Calculated properties

When Cd_In at the In core of the 30° Shockley partial dislocation in InP in F-43m, cubic (Burgers vector 1/6⟨112⟩, line along ⟨110⟩, glide plane (111), core structure: glide set, with its core atoms paired along the line, one defect per 16.7 Å of line) is calculated with HSE06 on r²SCAN geometries (remark: not checked against measurements), the stable q (core site, E<sub>F</sub> 65% of the way from VBM to CBM) is 1 e and the equilibrium charge state q in the bulk for E<sub>F</sub> = E<sub>VBM</sub> + 65% of E<sub>g</sub> is -1 e.
We ran DD-PBE0 on F occupying the oxygen site in amorphous 2:1:1 In-Ga-Zn oxide (at an O site with original In–O bond lengths of 2.02, 2.06 and 2.12 Å) (remark: a learned potential made the glass; not checked against measurements; one site in one model) and found that its Fermi level, counted upwards from the conduction band minimum, at which the ion takes two electrons and parts into a neutral O vacancy and a distant ion (charge +1) is 0.21 eV.
When a free-standing (001) film of 6 cation layers cut from polar orthorhombic (Pca21) HfO2 (polar axis c, with 1 HF taken up on each face per 26 Å² cell, faces named by its polarization as cut) is calculated with r²SCAN on r²SCAN+rVV10 geometries (remark: not checked against measurements; the film left that phase as it relaxed, and what it became depends on the search; rough, as the bare film leaves this phase), the [E(slab + n HF) − E(bare slab) − n E(HF)]/n is -2.475 eV.
When Pd<sub>2</sub>Al<sub>3</sub> in P-3m1, trigonal (D5₁₃ structure, uniaxial tension along [2-1-10], all other stress components relaxed) is calculated with DFT-r2SCAN, the lowest vibrational frequency of a small supercell strained 10% in tension (rigid translations removed, imaginary shown as negative) is 1.87 THz and the lowest vibrational frequency of a small supercell strained 12.5% in tension (rigid translations removed, imaginary shown as negative) is 1.25 THz.
We ran DFT-r2SCAN on S substituting for Rh at the Σ3 (112)[1-10] symmetric tilt grain boundary in CsCl-type RhAl (substituting on the most open Rh site, one solute atom per 0.87 nm²) (remark: not checked against measurements) and found that its energy of the segregated solute minus that of the solute on a substitutional site in bulk RhAl is -0.92 eV.
We ran r²SCAN+rVV10//rev-vdW-DF2 on SiH2I adsorbed on Si-terminated IrSi(011) (axes b < a < c) precovered with 7.6 Si per nm² (1.57 nm² cell) (remark: the same calculation in rev-vdW-DF2 missed its lab check on clean surfaces) and found that its formation energy w.r.t. SiH<sub>4</sub>(g) + HI(g) + H<sub>2</sub>(g) is -1.71 eV.
When the formation of Hf(N(CH<sub>3</sub>)<sub>2</sub>)2* and N(CH<sub>3</sub>)<sub>2</sub>* from Hf(N(CH<sub>3</sub>)<sub>2</sub>)3* on the HfN(100) slab with both Hf and N in the terminating layer is calculated with harmonic transition-state theory on optB88-vdW//rev-vdW-DF2 (remark: the same calculation in rev-vdW-DF2 missed its lab check on barriers), the log10 of the rate constant of the forward reaction in s⁻¹ at 200 °C is 2.2, the log10 of the rate constant of the forward reaction in s⁻¹ at 300 °C is 4.2, the log10 of the rate constant of the forward reaction in s⁻¹ at 400 °C is 5.5 and the common logarithm of the rate constant of the back reaction in s⁻¹ per site, at 300 °C and unit coverages is 3.6.
We ran r²SCAN-D4/SMD//B3LYP-D4 on the Si–N scission reaction between F⁻ and a water-solvated silicon nitride cluster (SiF<sub>3</sub>-N(SiH<sub>3</sub>)<sub>2</sub>) (extra explicit waters: 2, etchant: 1 M, mechanism: associative) (remark: this method missed its lab check; the change with temperature is unreliable; ωB97M-V's Si-N barriers are far below those from measured etch rates) and found that its log10 of the Eyring rate constant per bond (s⁻¹) at 80 °C and 1 M etchant is 6.6.
We ran optB86b-vdW on r²SCAN geometries on antimony diffusion by exchange with a vacancy in TiN in Fm-3m, cubic (on the Ti sublattice, in a pair with one Ti vacancy) (remark: not checked against measurements; activation energies built on it missed their lab check) and found that its migration barrier in all three dimensions is 3.74 eV and its E<sub>saddle</sub>,max (solute hops) − E<sub>min</sub> (solute–vacancy pair) is 2.51 eV.
We ran LAK on r²SCAN geometries on an O atom (bonded to 2 Ga and 1 Zn; 3.05 Å from the defect) at an O vacancy holding one H (charge +1; as H on metal; the missing O was bonded to 3 Ga; nearest metals Ga at 1.9 Å, Ga at 2.4 Å, Ga at 2.8 Å, Zn at 2.9 Å and Zn at 3.4 Å) in amorphous Ga-Zn oxide (Ga:Zn = 1:1) (remark: such values missed their lab check; a learned potential made the glass) and found that its NQCC C_Q for ¹⁷O is 5.57 MHz.
When substitutional chromium on the titanium site (CrTi) in rutile TiO<sub>2</sub> in P4<sub>2</sub>/mnm, tetragonal (charge 0, spin 1, about C2 symmetry, nucleus: Cr with 6 O at 1.76 to 2.08 Å, part of the defect and with the most spin) is calculated with DFT-HSE06 (remark: transition-metal guests' couplings missed their lab check; the orbital term is left out, and may be large), the ⁵³Cr isotropic hyperfine parameter a is 29.0 MHz and the chromium-53 anisotropic hyperfine coupling T (A∥ = a<sub>iso</sub> + 2T) is -9.53 MHz.
When substitutional rhenium on the aluminum site (ReAl) in cubic AlP is calculated with DFT-r2SCAN (remark: the spin is unsure), the no. of unpaired electrons for defect charge +2 is 2, the no. of unpaired electrons for defect charge +1 is 1, the no. of unpaired electrons for defect charge 0 is 0.0, the Re site-projected magnetic moment inside the PAW augmentation sphere, defect charge +2 is 1.38 μB and the Re site-projected magnetic moment inside the PAW augmentation sphere, defect charge +1 is 0.73 μB.
We ran r²SCAN+rVV10 on the reaction NH2N(CH3)2(g) → NH2* + N(CH3)2* (dissociative adsorption; NH2 goes to the In rest atom and N(CH3)2 to the In adatom) at an adatom and the nearest rest atom (bare In and bare In) on clean InN(0001)-(2×2) with In adatoms (1.30 nm² simulation cell) (remark: its electronic state is in doubt) and found that its TS bond distance N-In, shorter of the two bonds formed in the reaction is 2.24 angstrom, its distance between N and In at the transition state, the longer of two bonds the reaction forms is 2.27 angstrom, its transition-state interatomic distance of the N–N bond broken in the reaction is 1.90 angstrom and its minimum possible magnitude of the imaginary frequency at the saddle point is 717 1/cm.
We ran RPBE//rev-vdW-DF2 on the reaction Al(CH3CH(CH2)CH3)2(MeCp)* → Al(CH3CH(CH2)CH3)2* + (MeCp)* on Al-terminated D023-ZrAl3(110) (remark: this method puts whole depositions too far uphill) and found that its ΔE of reaction with adsorbates at infinite separation is -0.96 eV.
We ran DFT-r2SCAN on a pair made of substitutional tungsten on the hafnium site and substitutional aluminum on the zirconium site (WHf–AlZr) in ordered Hf<sub>0.5</sub>Zr<sub>0.5</sub>O<sub>2</sub> in Pc, monoclinic (alloy with ordered site occupancies, energetically preferred defect structure taken separately for each charge) (remark: not checked against measurements) and found that its relaxation volume of the defect with charge -1, electron chemical potential at the VBM is -4.8 Å³ and its trace of the relaxation volume tensor for q = -1, E<sub>F</sub> at the CBM is -6.9 Å³.
When an ordered monolayer of the sulfonic acid C10H5F17O3S (R-SO3H → RSO3* + H*, R = 1H,1H,2H,2H-perfluorodecyl, H* on a surface anion) on pristine (110) surface of rutile SnO<sub>2</sub> is calculated with r²SCAN+rVV10 on rev-vdW-DF2 geometries (remark: this kind of calculation missed its lab check; sensitive to the slab's thickness), the SAM packing density with the lowest energy per adsorbate (1.86 vs 2.33 vs 3.11) is 2.33 molecules/nm².
When a regular Si–Si bond with an extra F near the interface of SiO<sub>2</sub> on Si<sub>0.5</sub>Ge<sub>0.5</sub>(001) strained to the silicon lattice (1.6 Å from interface 1 on the Si<sub>0.5</sub>Ge<sub>0.5</sub> side) is calculated with DFT-HSE06 (remark: one site in one model; not checked against measurements), the binding energy of F relative to an interstitial F 8.4 Å into the Si<sub>0.5</sub>Ge<sub>0.5</sub>, E<sub>F</sub> at the VBM of Si<sub>0.5</sub>Ge<sub>0.5</sub> (positive = bound) is 1.14 eV and the binding energy of F (positive for bound) referenced to the F interstitial 8.4 Å deep in Si<sub>0.5</sub>Ge<sub>0.5</sub>, E<sub>F</sub> at midgap of Si<sub>0.5</sub>Ge<sub>0.5</sub> is 1.12 eV.
We ran ωB97X-D3(BJ) on the reactant complex of the gas-phase abstraction ScCp2Cl + H → ScCp2 + HCl (doublet spin state) and found that its ΔS with respect to the free reactants at 298 K and 1 bar is -99.5 J/(mol K), its length of the extra scandium-hydrogen bond connecting the two reaction partners is 2.03 angstrom, its Mayer bond order of the additional Sc–H bond between the two reactants is 0.43, its total Hirshfeld charge of the reactant 1 fragment is 0.00 e and its net spin population on the first reactant fragment is 0.56.
When the band of the antisymmetric Si-C stretch of CH3 bonded to Si (mixed with the rock of CH3 bonded to Si; one mode per cell) at the reacting site after the step O-H* + SiMe3(NMe2) → O-SiMe3* + HNMe2 on surface-hydroxylated α-Al<sub>2</sub>O<sub>3</sub>(1-102) with both non-bridging (4.1 nm⁻²) and bridging (4.1 nm⁻²) OH (slab model with a cell area of 1.2 nm²) is calculated with rev-vdW-DF2 (remark: not checked against measurements; the product may have lower forms), the IR intensity per cell with the field normal to the surface is 0.4 km/mol.
We ran DFT-r2SCAN on a pair made of substitutional sulfur on the nitrogen site and substitutional carbon on the boron site (SN–CB) in cubic BN (charge +1, C3v symmetry, atom: the defect's C, with 3 N and 1 S as neighbours) and found that its highest local vibrational mode (LVM) frequency with only this atom allowed to move is 993 1/cm, its ν̃_E (intermediate-stiffness axis, all other atoms fixed) is 986 1/cm and its lowest principal Einstein frequency of the atom with the rest of the lattice held fixed is 657 1/cm.
We ran r²SCAN+rVV10 on the band of the skeletal bend at CH bonded to two C and Ru (mixed with the bend of CH bonded to two C and Ru; skeletal bend at Ru bonded to two C and 9 Ru; the 2nd highest in wavenumber of 3 such; one mode per cell) at the reacting site after the step RuCp2 → Ru(C5H5)* + C5H5* on bare Ru(0001) surface (slab model with a cell area of 1.0 nm²) (remark: the product may have lower forms) and found that its relative contribution of the named vibration to the band is 55 %.
We ran a collision-limit estimate on ωB97M-V//PBE0-D3(BJ) on the gas-phase reaction Os(CO)5 → Os(CO)4 + CO (remark: not checked against measurements; may be wrong, to judge by measurements) and found that its log10 of an upper bound on the high-pressure rate constant in s⁻¹ at 200 °C is -0.7, its log10 of an upper bound on the high-pressure rate constant in s⁻¹ at 300 °C is 2.6 and its log10 of an upper bound on the high-pressure rate constant in s⁻¹ at 400 °C is 4.9.
We ran rev-vdW-DF2 on an ordered monolayer of the phosphonic acid C11H25O3P (R-PO(OH)2 → RPO3H* + ½ H2, R = undecyl) on pristine Ta(110) (grafting density 4.35 molecules/nm², 1 per simulation cell) and found that its number of gauche torsions along the tails, N<sub>g</sub> is 0 per cell, its mean number of surface anchoring bonds is 2 per molecule and its average distance from the adsorbate's O to the surface Ta atoms it is bonded to is 2.13 angstrom.
We ran r²SCAN+rVV10 on a single W adatom on monolayer WS2 under 1.5% of biaxial tension (remark: the adatom is metastable, as it's lower once it enters or rearranges the surface) and found that its adatom–S bond length (shortest) at the most stable site is 2.42 angstrom, its vertical distance above the outermost atom of the clean surface, at the minimum-energy site is 1.51 angstrom, its atoms-in-molecules (AIM) charge at the lowest-energy site is 0.63 e and its absolute value of the Hirshfeld-projected spin moment on the adatom, most stable site is 4.01 μB.
When scission of surface-bound Al(CH<sub>3</sub>)<sub>3</sub> into surface-bound Al(CH<sub>3</sub>)<sub>2</sub> and CH<sub>3</sub> on Mo(110) predosed with Cl to 5.3 atoms/nm² (periodic surface cell of 1.12 square nanometres) is calculated with harmonic transition-state theory on r²SCAN+rVV10//rev-vdW-DF2 (remark: the same calculation in rev-vdW-DF2 missed its lab check on clean surfaces' barriers; an adsorbed state may be short-lived; the layer rearranges into a higher form than its reference, and a lower one may exist; may be too fast, as any rise to the separated fragments isn't counted), the log10 of the rate constant of the forward reaction in s⁻¹ at 200 °C is 10.2, the log10 of the rate constant of the forward reaction in s⁻¹ at 300 °C is 10.8 and the log10 of the rate constant of the forward reaction in s⁻¹ at 400 °C is 11.3.
We ran r²SCAN+rVV10//rev-vdW-DF2 on the reaction Rh(MeCp)(chd)(g) + 6 NH3(g) → Rh(s) + C6H6(g) + 6 HCN(g) + 21/2 H2(g) (chd: 1,3-cyclohexadiene) (remark: this method missed its lab check, putting depositions too far uphill) and found that its reaction energy from total electronic energies is 14.10 eV, its reaction free energy at 200 °C with each gas at 1 bar is 4.95 eV, its reaction free energy at 300 °C with each gas at 1 bar is 3.54 eV and its reaction free energy at 400 °C with each gas at 1 bar is 2.11 eV.
When the etch step (*Ge)3GeBr + NH3(g) → (*Ge)3Ge(NH2) + HBr(g) (NH3 replacing Br) on Ge(111), with one Br on each top Ge atom (1.25 nm² cell) is calculated with transition-state theory on RPBE//r²SCAN+rVV10 (remark: r2SCAN+rVV10 missed its lab check on barriers; a higher saddle may lie on the way; other bonds change too), the log10 of the reaction rate per free site (s⁻¹) from the gas at 1 Torr and 25 °C is -28.2, the log10 of the reaction rate per free site (s⁻¹) from the gas at 1 Torr and 250 °C is -15.6 and the log10 of the reaction rate per free site (s⁻¹) from the gas at 1 Torr and 600 °C is -8.7.
When the band of the O-H stretch of weakly hydrogen-bonded OH bonded to B (one mode per cell) at the reacting site before the step B-O-H* + HfCl4 → B-O-HfCl3* + HCl (earlier: BCl3 binds at O-H and loses Cl as HCl, then H2O replaces the grafted group's Cl with OH, releasing HCl (twice)) on α-cristobalite SiO2(101) with 4.9 single silanols per nm² (1.6 nm² cell) is calculated with rev-vdW-DF2, the avg. bond length (stretching bonds) is 0.978 angstrom.
We ran ωB97M-V/C-PCM//B3LYP-D4 on the aqueous cleavage of the Zn-O bond of Zn(OH)(H2O)2-OIn(OH)2(H2O) (a cluster model of an oxide of In, Ga, Zn or Sn, such as IGZO or ITO) by water (hydrolyzed in pure water, 3 more waters included explicitly) (remark: this method missed its lab check; the change with temperature is unreliable; the metal has fewer neighbors than in many solids, so may react far more easily than its film; the metal may hold too few waters; ωB97M-V's barriers on metals are below measured ones; forms with a further bridge, which can be much lower, were left out) and found that its log10 of the pseudo-first-order Eyring rate constant per bond in s⁻¹ at 80 °C in pure water is 6.8 and its log10 of the pseudo-first-order Eyring rate constant per bond in s⁻¹ at 160 °C in pure water is 7.8.
We ran ωB97M-V/SMD//B3LYP-D4 on aqueous-phase acidic hydrolysis of the silicon–nitrogen bond by H<sub>3</sub>O⁺ in silicon nitride modeled as the Si(NH<sub>2</sub>)<sub>3</sub>-NH<sub>2</sub> cluster (extra explicit waters: 6, etchant: 1 M, mechanism: associative) (remark: this method missed its lab check) and found that its electronic energy of the reactant complex relative to the isolated reactants is -88.2 kJ/mol, its electronic energy of the Si–O bond-forming first transition state with respect to the separated reactants is -71.7 kJ/mol, its electronic energy of formation of the first intermediate (adduct) from the isolated reactants is -104.5 kJ/mol, its relative electronic energy of TS2 (H transfer, separated reactants as zero) is -92.3 kJ/mol, its E<sub>el</sub>(INT2, adduct) − E<sub>el</sub>(separated reactants) is -93.7 kJ/mol and its electronic energy of the third transition state (2 hydrogen transfers) with respect to the isolated reactants is -90.4 kJ/mol.
When the reaction SiCH3* → CH3* + Si* on Si/Ti-terminated C54-TiSi2(131) (axes a < b < c) is calculated with harmonic transition-state theory on optB88-vdW//rev-vdW-DF2 (remark: the same calculation in rev-vdW-DF2 missed its lab check on barriers), the log10 of the rate constant of the forward reaction in s⁻¹ at 200 °C is 7.6, the log10 of the rate constant of the forward reaction in s⁻¹ at 300 °C is 8.5, the log10 of the rate constant of the forward reaction in s⁻¹ at 400 °C is 9.2 and the common logarithm of the rate constant of the back reaction in s⁻¹ per site, at 300 °C and unit coverages is 9.8.
When interstitial H near the interface of SiO2 on Si(001) (model 2) (3.9 Å into the amorphous SiO2 from interface 1, bonded to 1 H at charge +1, bonded to 1 H at charge -1) is calculated with DFT-HSE06 (remark: one site in one model; its rebonding leaves an atom further out short of a bond; the defect moves or rebonds away from this site; this method missed its lab check), the Hubbard U of the defect level, U_eff, with q = 0 as the middle charge state is 0.67 eV.